## Sn5Si7 (tin silicide) (P1, no. 1), neutral V(Si) defect (site 5 of 7), 24-atom cell, Sn-rich
DFT (LDA) results
remark: doubtful: it includes the strain energy of another functional's geometry
formation enthalpy: 2.17 eV

## Mo4S5Te3 (P3m1, no. 156), neutral V(S) defect (site 4 of 5), 36-atom cell, from the pure elements
DFT (LDA) results
remark: doubtful: it includes the strain energy of another functional's geometry
formation enthalpy: 3.65 eV

## In2AsSb (P3m1), neutral Sb interstitial, 36-atom cell, from the pure elements
DFT-PBEsol results
remark: doubtful
formation enthalpy: 2.12 eV

## Ge13Si3 (Cm, no. 8), neutral V(Si) defect (site 1 of 2), 32-atom cell, Ge-rich
SevenNet-l3i5 (machine-learned potential) results
formation enthalpy: 1.65 eV

## BaPtSb (P-6m2), neutral Sb interstitial, 24-atom cell, from the pure elements
DFT-PBE results
formation enthalpy: 1.45 eV

## kesterite copper zinc silicon selenide, neutral Cu(Si) defect, 32-atom cell, from the pure elements
DFT-PBEsol results
formation enthalpy: 1.23 eV

## BiSb3SeTe5 (Cm, no. 8), neutral V(Te) defect (site 4 of 5), 30-atom cell, from the pure elements
PBEsol+D3(BJ) results
remark: doubtful: it includes the strain energy of another functional's geometry
formation enthalpy: 2.14 eV

## SnSi3 (tin silicide) (C2, no. 5), neutral V(Sn) defect, 32-atom cell, Si-rich
MACE-MPA-0 (machine-learned potential) results
formation enthalpy: 2.11 eV

## NiSe2 (nickel diselenide) (Pa-3, no. 205), neutral Ni(Se) defect, 24-atom cell, Ni-rich
DFT-r2SCAN results
remark: doubtful: it includes the strain energy of another functional's geometry
formation enthalpy: 0.89 eV

## NaLiTaNbO6 (R3, no. 146), neutral V(Li) defect, 40-atom cell, from the pure elements
DFT-PBEsol results
formation enthalpy: 5.47 eV

## rutile germanium(IV) oxide (P42/mnm, no. 136), neutral O(i) defect, 48-atom cell, Ge-rich
DFT-PBEsol results
formation enthalpy: 6.27 eV

## cubic indium mononitride, neutral V(N) defect, 32-atom cell, N-rich
DFT-PBEsol results
formation enthalpy: 1.45 eV

## scheelite-type SrMoO4 (I41/a), neutral Sr vacancy, 24-atom cell, from the pure elements
DFT-r2SCAN results
remark: doubtful: it includes the strain energy of another functional's geometry
formation enthalpy: 12.01 eV

## KLaTi2O6 (potassium lanthanum titanium oxide) (P4/mmm, no. 123), neutral V(O) defect (site 2 of 3), 40-atom cell, from the pure elements
optB88-vdW results
remark: doubtful: it includes the strain energy of another functional's geometry
formation enthalpy: 6.67 eV

## YRu3B2 (P6/mmm), neutral Y vacancy, 36-atom cell, from the pure elements
PET-MAD-S 1.6 (machine-learned potential) results
formation enthalpy: 4.10 eV

## LuScSi2O7 (C2, no. 5), neutral H(i) defect, 33-atom cell, from the pure elements
DFT-PBE results
remark: doubtful: it includes the strain energy of another functional's geometry
formation enthalpy: 2.98 eV

## β-MoB2 (R-3m), neutral Mo vacancy, 24-atom cell, Mo-rich
SevenNet-l3i5 (machine-learned potential) results
formation enthalpy: 3.35 eV

## In2GaP3 (Imm2), neutral In-on-Ga antisite, 30-atom cell, from the pure elements
DFT-r2SCAN results
formation enthalpy: 0.29 eV

## rocksalt silver monobromide, neutral V(Br) defect, 32-atom cell, Ag-rich
DFT-PBE results
formation enthalpy: 1.72 eV

## GaAl2PAs2 (P3m1, no. 156), neutral V(Al) defect (next to 1 As and 3 P), 24-atom cell, from the pure elements
r2SCAN+D3(BJ) results
remark: doubtful: it includes the strain energy of another functional's geometry
formation enthalpy: 5.15 eV

## Ta-Cu-Al compound TaCuAl (Amm2, no. 38), neutral Cu(Al) defect (next to 4 Al, 2 Cu and 6 Ta), 36-atom cell, from the pure elements
DFT-PBEsol results
formation enthalpy: 0.58 eV

## TiRu2NbO8 (titanium ruthenium niobium oxide) (Cmmm, no. 65), neutral H(i) defect, 24-atom cell, from the pure elements
MACE-MPA-0 (machine-learned potential) results
formation enthalpy: -0.70 eV

## tetragonal BiOBr (P4/nmm), neutral H interstitial, 24-atom cell, from the pure elements
rVV10 results
formation enthalpy: 1.75 eV

## Hf2Sn2S3Se5 (Pm, no. 6), neutral V(Se) defect (site 4 of 5), 24-atom cell, from the pure elements
DFT-PBE results
remark: doubtful: it includes the strain energy of another functional's geometry
formation enthalpy: 1.37 eV